{"formula": "BaHfSe3", "sg": "Pnma", "xc": "HSE06 hybrid DFT", "calculated Eg^dir [eV]": 1.07, "bandgap calculated with spin–orbit coupling (SOC) [eV]": 0.99}